DFT results

Calculations on K<sub>5</sub>Fe<sub>3</sub>Cl<sub>12</sub> in Fmm2 with r2SCAN+U+rVV10 yield a volume of 27.3 Å³/atom.